β-cristobalite-type germanium dioxide(110) surface (#122), t_film = 9.0 Å by r2SCAN => surface energy 1.61 J m⁻²
Ba2Mg6Sn3 (P-62m), (10-10) surface, 22.7 Å film by PBEsol => surface energy 0.59 J m⁻²
niobium ruthenium phosphide (NbRuP) (#62), (001)-oriented surface, t_film = 10.7 Å by r2SCAN+D3(BJ)-ATM => surface energy 3.02 J m⁻²
manganese rhodium telluride (MnRhTe) (#216), (110)-oriented surface, t_film = 6.4 Å by HSEsol (remark: doubtful: it includes the strain energy of another functional's geometry) => surface energy 1.07 J m⁻²
Ni-Ag-Cu compound NiAgCu4 (#164), (10-10)-oriented surface, t_film = 4.5 Å by PBEsol => surface energy 1.68 J m⁻²
scandium zinc gallium germanide (Sc3ZnGa3Ge2) (#189), (10-10)-oriented surface, t_film = 17.6 Å by LDA (remark: doubtful: it includes the strain energy of another functional's geometry) => surface energy 1.23 J m⁻²
Ir3RhIn4 (I4/mmm), (100) surface, 11.4 Å film by MACE-MPA-0 (machine-learned potential) => surface energy 1.07 J m⁻²
Fe-Co-Ni compound FeCo2Ni (#99), (110)-oriented surface, t_film = 7.0 Å by PET-OMat-S (machine-learned potential) => surface energy 2.54 J m⁻²
Po2 Se1 Tl6(001) surface (#12), t_film = 8.2 Å by PET-MAD-S 1.6 (machine-learned potential) => surface energy 0.30 J m⁻²
dibarium silicide (Ba2Si) (#62), (010)-oriented surface, t_film = 10.5 Å by SevenNet-0+D3(BJ) (machine-learned potential) => surface energy 0.42 J m⁻²
VRh3 (P63/mmc), (0001) surface, 12.8 Å film by OFR2 (remark: doubtful: it includes the strain energy of another functional's geometry) => surface energy 2.56 J m⁻²
rhodium dioxide (RhO2) (#205), (110)-oriented surface, t_film = 6.8 Å by mBEEF (remark: doubtful: it includes the strain energy of another functional's geometry) => surface energy 1.58 J m⁻²
Ni2CuIn (I-4m2), (100) surface, 3.7 Å film by r2SCAN => surface energy 1.45 J m⁻²
monoclinic manganese metagermanate(001) surface, t_film = 7.7 Å by PBEsol (remark: not the ground state) => surface energy 1.08 J m⁻²
Co-Cu-Al compound Co5CuAl6 (#65), (010)-oriented surface, t_film = 6.1 Å by PBEsol => surface energy 2.16 J m⁻²
Ta-Mo compound Ta6Mo (#139), (001)-oriented surface, t_film = 11.5 Å by WC (remark: doubtful: it includes the strain energy of another functional's geometry) => surface energy 3.05 J m⁻²